According to r2SCAN on HSE06 geometries, Al on Ge's site next to Si on Ge's site in α-quartz GeO2 (P3121) (charge +1, spin 1, about C1 symmetry, nucleus: Al with 4 O at 1.68 to 1.84 Å, part of the defect, 1.84 Å from the atom with the most spin) (remark: the isotropic part lacks core polarization) has an isotropic hyperfine parameter a for ²⁷Al of -24.3 MHz and a ²⁷Al anisotropic hyperfine constant b (A∥ = a + 2b) of -0.52 MHz.
At the DFT-HSE06 level, substitutional Sr on the Al site in AlN (charge +1, spin 1, about Cs symmetry, nucleus: Al with 4 N at 1.85 to 1.90 Å, 1.9 Å from the atom with the most spin, mean of 4 alike) (remark: the isotropic part lacks core polarization) shows an isotropic hyperfine parameter a for ²⁷Al of -13.2 MHz and a ²⁷Al anisotropic hyperfine constant b (A∥ = a + 2b) of 0.39 MHz.
At the DFT-HSE06 level, a defect pair of substitutional Si on the Al site and substitutional Zr on the Al site in α-Al$_{2}$O$_{3}$ (R$\bar{3}$c, No. 167) (charge -1, spin 1/2, about C1 symmetry, nucleus: Al with 6 O at 1.73 to 2.03 Å, 2.89 Å from the atom with the most spin) (remark: this charge is never the stable one; the isotropic part lacks core polarization) shows an isotropic hyperfine parameter a for ²⁷Al of 27.6 MHz and a ²⁷Al anisotropic hyperfine constant b (A∥ = a + 2b) of 0.79 MHz.
According to r2SCAN on HSE06 geometries, Al on Ti's site next to interstitial H in tetragonal SrTiO3 (I4/mcm) (charge +1, spin 1/2, about C1 symmetry, nucleus: Al with 6 O at 1.85 to 2.06 Å and 1 H at 2.06 Å, part of the defect, 1.89 Å from the atom with the most spin) (remark: some of the distortion may be the host's own; the isotropic part lacks core polarization) has an isotropic hyperfine parameter a for ²⁷Al of -22.4 MHz and a ²⁷Al anisotropic hyperfine constant b (A∥ = a + 2b) of -0.51 MHz.
According to PBEsol on HSE06 geometries, Al on Zr's site next to N on O's site in HfZrO4 (Pc) (polar orthorhombic phase, Hf and Zr in alternate (001) planes, charge +3, spin 1/2, on the O site with 1 Hf and 2 Zr at a mean 2.11 Å, about C1 symmetry, nucleus: Al with 4 O at 1.79 to 1.90 Å, 1 N at 1.94 Å, 1 Hf at 2.92 Å and 1 Zr at 2.92 Å, part of the defect, 1.94 Å from the atom with the most spin) (remark: the isotropic part lacks core polarization) has an isotropic hyperfine parameter a for ²⁷Al of 37.6 MHz and a ²⁷Al anisotropic hyperfine constant b (A∥ = a + 2b) of 5.17 MHz.
According to DFT-HSE06, Al on Si's site next to P on Si's site in HfSiO4 (I41/amd) (charge +1, spin 1/2, about Cs symmetry, nucleus: Al with 4 O at 1.70 to 1.81 Å, part of the defect, 1.81 Å from the atom with the most spin) (remark: the isotropic part lacks core polarization) has an isotropic hyperfine parameter a for ²⁷Al of -21.9 MHz and a ²⁷Al anisotropic hyperfine constant b (A∥ = a + 2b) of 1.45 MHz.